Calculated properties

Crystal; System; Method; Remark; Result
nitrogen interstitial in the subsurface region of Ti(0001); 1.9 nitrogen atoms per nm², in the most stable of the sites lying up to 2.15 Å under the surface; rev-vdW-DF2; magnetic, but relaxed without spin; "maximum displacement of the host atoms 0.19 Å; host deformation energy 0.18 eV"
N adsorbed on Si-terminated NbSi2(10-12); most favorable site, 1.0 N atoms nm⁻²; rev-vdW-DF2; -; "maximum displacement of the host atoms 0.75 Å; host deformation energy 0.56 eV"
H penetration TS at Al3Ti(110) (Al-terminated); end states: most stable surface site and most stable subsurface site down to 2.15 Å, moving atom: the most weakly adsorbed of 7 H per cell (10.0 nm⁻²), others remain adsorbed; rev-vdW-DF2; -; "max. host atom displacement (combined effect of all H in the cell) 0.47 Å; lattice distortion energy of the host per cell, induced by all H atoms together 0.89 eV"
P penetration TS at NiSi(111) (Ni/Si-terminated); axes b < a < c, 1.3 P atoms/nm², between its most stable site on the surface and that up to 2.15 Å deep; rev-vdW-DF2; the saddle leads to a state with a displaced host atom; "maximum displacement of the host atoms 1.15 Å; host deformation energy 2.85 eV"